Calculated properties

RPBE predicts that a single Ru adatom on one layer of pseudomorphic Al on Ru(0001) (remark: not checked against measurements; the added element's arrangement is assumed) has an activation energy for adatom hopping along the easiest direction of 0.332 eV. r2SCAN+rVV10 predicts that an isolated W adatom on Cu(111) (remark: this method missed its lab check on barriers) has an activation energy for adatom hopping along the easiest direction of 0.017 eV. DFT (PBEsol) predicts that a single W adatom on 3% biaxially tensile-strained Mo(110) (remark: not checked against measurements) has an activation energy for adatom hopping along the easiest direction of 0.748 eV.